{"formula": "SrCd", "sg": "Pm-3m", "case": "Zr substituting for Sr, 6.25% Zr", "xc": "WC", "near-Fermi-level density of states (DOS, window half-width ≈ 0.4 eV) [states/eV per atom]": 0.686}
{"formula": "LiGa", "sg": "Fd-3m", "case": "neutral Ga-on-Li antisite, 32-atom cell", "xc": "DFT (r2SCAN)", "near-Fermi-level density of states (DOS, window half-width ≈ 0.4 eV) [states/eV per atom]": 0.145}
{"formula": "InGaNAs", "sg": "R3m", "case": "neutral In vacancy, 28-atom cell", "xc": "DFT (r2SCAN)", "remark": "doubtful", "near-Fermi-level density of states (DOS, window half-width ≈ 0.4 eV) [states/eV per atom]": 0.264}
{"formula": "bcc W", "xc": "DFT (PBE)", "near-Fermi-level density of states (DOS, window half-width ≈ 0.4 eV) [states/eV per atom]": 0.453}
{"formula": "Mn3SnN", "sg": "R-3m, No. 166", "case": "carbon incorporated on the nitrogen sublattice (C_{N}), 1/6 substitution", "xc": "DFT (r2SCAN)", "near-Fermi-level density of states (DOS, window half-width ≈ 0.4 eV) [states/eV per atom]": 0.456, "net magnetic moment of the simulation cell (spin only) [μ_B]": 0.000, "largest local magnetic moment (spin contribution) [μ_B]": 3.155}
{"formula": "VTiCN", "sg": "R3m, No. 160", "case": "oxygen incorporated on the nitrogen sublattice (O_{N}), 25% O doping", "xc": "WC", "near-Fermi-level density of states (DOS, window half-width ≈ 0.4 eV) [states/eV per atom]": 0.364}
{"formula": "ordered Ta0.5Nb0.5N", "sg": "P-6m2, No. 187", "case": "neutral nitrogen interstitial (N_{i}), 32 atoms per supercell", "xc": "DFT (PBEsol)", "near-Fermi-level density of states (DOS, window half-width ≈ 0.4 eV) [states/eV per atom]": 0.150}
{"formula": "pyrite-type OsSe2", "case": "neutral selenium vacancy (V_{Se}), 24 atoms per supercell", "xc": "DFT (PBEsol)", "near-Fermi-level density of states (DOS, window half-width ≈ 0.4 eV) [states/eV per atom]": 0.272}
{"formula": "Ru3Cu4Al3", "sg": "Pm, No. 6", "case": "palladium incorporated on the copper sublattice (Pd_{Cu}) (next to 2 Al, 5 Cu and 5 Ru), 12.5% Pd doping", "xc": "DFT (PBEsol)", "near-Fermi-level density of states (DOS, window half-width ≈ 0.4 eV) [states/eV per atom]": 0.604}
{"formula": "TaWMoS6", "case": "neutral sulfur vacancy (V_{S}) (next to 1 Mo and 2 Ta) in a sheet, 27 atoms per supercell", "xc": "optB88-vdW", "near-Fermi-level density of states (DOS, window half-width ≈ 0.4 eV) [states/eV per atom]": 0.403}
{"formula": "frohbergite (FeTe2)", "case": "antimony incorporated on the tellurium sublattice (Sb_{Te}), 1/16 substitution", "xc": "DFT (PBE)", "near-Fermi-level density of states (DOS, window half-width ≈ 0.4 eV) [states/eV per atom]": 0.371}
{"formula": "ZrSnS2Te2", "sg": "P3m1, No. 156", "case": "neutral tin on the sulfur site (Sn_{S}) (next to 3 Zr), 24 atoms per supercell", "xc": "PBE+D3(BJ)", "near-Fermi-level density of states (DOS, window half-width ≈ 0.4 eV) [states/eV per atom]": 0.459}